PBEsol run on hexagonal UPt2Sn (space group P63/mmc), biaxial ε∥ = +0.8%, (0001) plane finished: ε⊥ (normal to the (0001) plane) = -1.217 %
r2SCAN run on tetragonal Ba2BiH (space group P4/nmm) finished: Debye temperature from elastic constants = 188.9 K
r2SCAN+rVV10 run on CaV2In4 (space group I4/mmm) (remark: not the ground state) finished: atomic volume = 21 Å³/atom
PBEsol run on Sn6Ge2TeSe7 (space group I4/mmm) finished: formation enthalpy = -0.4 eV atom⁻¹
HSE06 run on Mg2Ti2Ir2InAl (space group P-4m2), +0.5% biaxial strain in the (001) plane finished: a-axis length = 4.455 angstrom, unit-cell edge length c = 6.315 angstrom, calculated density = 8.883 g/cc, mean nearest-neighbour distance = 2.703 angstrom, shortest Ti–neighbor distance in the first coordination shell = 2.675 angstrom, maximum distance from Ti to its first-shell neighbors = 3.157 angstrom
HSE06 run on cubic ZnPd2Ag (space group Fm-3m) finished: atomic volume = 15 Å³/atom
MACE-MPA-0 (machine-learned potential) run on monoclinic Zn4HgS4Te (space group Cm) finished: formation enthalpy = -0.6 eV atom⁻¹
TM run on orthorhombic Ru3Ni5 (space group Cmmm) (remark: doubtful: it includes the strain energy of another functional's geometry) finished: formation enthalpy = 0.1 eV atom⁻¹